[HSE06 on r2SCAN geometries] amorphous Ga-Zn oxide (Ga:Zn = 1:2), Zn atom (bonded to 4 O at 1.88 to 2.10 Å) (the lower in coupling of 2 such), defect-free, quenched sample 7 (remark: such values missed their lab check; a learned potential made the glass): ⁶⁷Zn quadrupolar coupling constant C_Q = 22.1 MHz